First-principles data

compound	space group	system	theory	remark	result
diamond cubic silicon	-	interstitial Ir, charge 0, spin 1/2, about Cs symmetry, nucleus: Si with 4 Si at 2.36 to 2.37 Å, 5.95 Å from the atom with the most spin, mean of 2 alike	r2SCAN on HSE06 geometries	-	net spin on the atom (in its Voronoi cell) 0.015 electrons
monoclinic hafnium oxide	-	Mg replacing Hf adjacent to N replacing O, charge +2, spin 1/2, on the O site with 3 Hf at a mean 2.08 Å, about C1 symmetry, nucleus: Hf with 6 O at 2.00 to 2.26 Å and 1 N at 2.61 Å, 2.61 Å from the atom with the most spin	HSE06 hybrid DFT	-	net spin on the atom (in its Voronoi cell) 0.021 electrons; net p spin on the atom (in its PAW sphere) 0.001 electrons; net d spin on the atom (in its PAW sphere) 0.016 electrons
4H-SiC	P63mc	interstitial O next to interstitial O, 4H polytype, charge -1, spin 1/2, about C1 symmetry, nucleus: C with 4 Si at 1.86 to 1.90 Å, 2.92 Å from the atom with the most spin	r2SCAN on HSE06 geometries	this charge is never the stable one	net spin on the atom (in its Voronoi cell) 0.031 electrons